Simulation summary

Calculations on GeH<sub>3</sub>Cl (chlorogermane) (Cmc2<sub>1</sub>, orthorhombic) with rev-vdW-DF2 yield an E<sub>form</sub> of -0.21 eV/atom.
With r2SCAN+D4, we obtain for SbSCl (antimony sulfochloride) (P2<sub>1</sub>/m, monoclinic) an E<sub>form</sub> of -0.60 eV/atom.
Calculations on Cl2 Ge3 In2 Se2 (Cm, monoclinic) with r2SCAN+rVV10 yield an E<sub>form</sub> of -0.58 eV/atom.
With r²SCAN, we obtain for YPd2Si (Pnma) an E<sub>form</sub> of -1.00 eV/atom.
With r²SCAN, we obtain for As2 Au3 K3 (R-3m, rhombohedral) an E<sub>form</sub> of -0.58 eV/atom.
With r²SCAN, we obtain for ZrTiNbAs (Cmcm) an E<sub>form</sub> of -0.75 eV/atom.
With r²SCAN, we obtain for As1 Cs1 Hg1 Ru1 (P4/nmm, tetragonal) an E<sub>form</sub> of -0.42 eV/atom.
In experiments on TiO (cubic, Fm-3m), the formation enthalpy is -519 kJ/mol (298 K). Calculations on TiO (titanium monoxide) (P-62m, hexagonal) with r²SCAN yield an E<sub>form</sub> of -2.80 eV/atom.
In the lab, Tl2O (R-3m) shows a formation enthalpy of -178.7 kJ/mol (298 K). Calculations on Tl<sub>2</sub>O (thallium(I) oxide) (R-3m, rhombohedral) with r²SCAN yield an E<sub>form</sub> of -0.66 eV/atom.
With r2SCAN+rVV10, we obtain for 1T-tantalum carbosulfide an E<sub>form</sub> of -1.08 eV/atom.
Calculations on Mg1 O4 Te1 (P2/c, monoclinic) with HSE06 yield an E<sub>form</sub> of -1.62 eV/atom.
With r2SCAN+rVV10, we obtain for Mn2 O6 Pb1 (P-31m, trigonal) an E<sub>form</sub> of -1.76 eV/atom.
Calculations on LiMo<sub>3</sub>Se<sub>3</sub> (lithium molybdenum selenide) (Imma, orthorhombic) with r2SCAN+rVV10 yield an E<sub>form</sub> of -0.68 eV/atom.
Calculations on Ag1 K1 Se1 (P4/nmm, tetragonal) with r²SCAN yield an E<sub>form</sub> of -0.80 eV/atom.
Calculations on Al1 O6 Sb1 Sr2 (R-3, rhombohedral) with r²SCAN yield an E<sub>form</sub> of -2.79 eV/atom.
Calculations on B2 Rh3 Sc1 (Cm, monoclinic) with r²SCAN yield an E<sub>form</sub> of -0.72 eV/atom.
Calculations on RbAs4O6Br (R3m) with r2SCAN+rVV10 yield an E<sub>form</sub> of -1.43 eV/atom.
Calculations on As12 Re1 Sn2 Tc5 (Cmc2<sub>1</sub>, orthorhombic) with r2SCAN+rVV10 yield an E<sub>form</sub> of -0.26 eV/atom.
Calculations on Ga1 N3 Sr1 Zr1 (R3m, rhombohedral) with r2SCAN+rVV10 yield an E<sub>form</sub> of -1.24 eV/atom.
Calculations on N3 Rb1 Zn4 (R-3m, rhombohedral) with r²SCAN yield an E<sub>form</sub> of -0.02 eV/atom.
With r²SCAN, we obtain for G-phase Sc<sub>6</sub>Ni<sub>7</sub>Al<sub>16</sub> an E<sub>form</sub> of -0.64 eV/atom.
With r²SCAN, we obtain for Ca1 Sc1 Si1 (I4/mmm, tetragonal) an E<sub>form</sub> of -0.58 eV/atom.
With r²SCAN, we obtain for Ag1 Al1 Zn1 (Ama2, orthorhombic) an E<sub>form</sub> of -0.01 eV/atom.
Calculations on Tl2Ba2O3 (R-3m) with r²SCAN yield an E<sub>form</sub> of -1.72 eV/atom.